Simulation summary

r2SCAN+rVV10 run on BiAuPd2 [Pmma, #51] finished: B_0 = 139 GPa
r²SCAN run on Bi4CaO9 [P2/c, #13] finished: B_0 = 82 GPa
r2SCAN+U run on MnNiZnO4 [Imma, #74] finished: B_0 = 183 GPa
r²SCAN run on Cu3As [P63/mmc, #194] finished: B_0 = 134 GPa
r2SCAN+rVV10 run on Sc3S [Cmcm, #63] finished: B_0 = 77 GPa
r²SCAN run on LaSBr [Pbca] finished: B_0 = 47 GPa
r²SCAN run on Ni5Si3 [P63/mcm, #193] finished: B_0 = 188 GPa
r²SCAN run on ZrSc8N6 [R-3, #148] finished: B_0 = 133 GPa
r2SCAN+rVV10 run on TcPb31Se32 [I4/mmm, #139] finished: B_0 = 54 GPa
r²SCAN run on Mn12Ge4N3 [P4/m] finished: B_0 = 84 GPa
r2SCAN+rVV10 run on GaInS3 [Cmc21, #36] finished: B_0 = 40 GPa
r2SCAN+rVV10 run on NiGeSb [P21/c, #14] finished: B_0 = 111 GPa
r2SCAN+rVV10 run on AlAcO3 [Pm-3m, #221] finished: B_0 = 208 GPa
r²SCAN run on CuGe53 [F-43m] finished: B_0 = 70 GPa
r2SCAN+rVV10 run on CsYCdSe3 [Cmcm] finished: B_0 = 27 GPa
r²SCAN run on Bi4Pd4Zr3 [I-42m, #121] finished: B_0 = 100 GPa
r2SCAN+rVV10 run on Ga2Ag2Se3S [C2, #5] finished: B_0 = 53 GPa
r²SCAN run on Fe2Pt3Al [P4/mmm] finished: B_0 = 213 GPa
r²SCAN run on Fe3Si [Fm-3m, #225] finished: B_0 = 176 GPa
r²SCAN run on InCu5Sc12 [Immm, #71] finished: B_0 = 75 GPa
r²SCAN run on Cd2PdY [Cmcm, #63] finished: B_0 = 84 GPa
r²SCAN run on Ir3Ru5 [Pmm2, #25] finished: B_0 = 356 GPa
r²SCAN run on SnPdCa [Pnma, #62] finished: B_0 = 73 GPa
r²SCAN run on FeMo4Zr9 [P63/mmc, #194] finished: B_0 = 121 GPa
GGA-PBEsol run on Sc3As2Se [Immm, #71] finished: B_0 = 92 GPa
r2SCAN+rVV10 run on La(CN2)F [Cmcm] finished: B_0 = 111 GPa
r2SCAN+rVV10 run on TiS3 [P21/m, #11] finished: B_0 = 44 GPa
r2SCAN+rVV10 run on GeSiTe3 [P21/c, #14] finished: B_0 = 11 GPa
r2SCAN+rVV10 run on CdCl2 [R-3m, #166] finished: B_0 = 24 GPa
r²SCAN run on TeS4O14 [P21/c] finished: B_0 = 12 GPa
r2SCAN+rVV10 run on CuP2 [P21/c, #14] finished: B_0 = 103 GPa
LDA run on SnCuPt2 [I4/mmm, #139] finished: B_0 = 218 GPa